| crystal | case | theory | remark | log10 of the reaction probability per collision from the gas (300 °C, if the layer doesn't block it) |
|---|---|---|---|---|
| dissociation of adsorbed N₂H₄ into adsorbed NH₂NH and H on CO-precovered Ru(0001) (9.8 CO per nm²) | A = 1.02 nm² | harmonic transition-state theory on optB88-vdW//rev-vdW-DF2 | the same calculation in rev-vdW-DF2 missed its lab check on clean surfaces' barriers; any barrier to entering the layer is left out | 0.0 |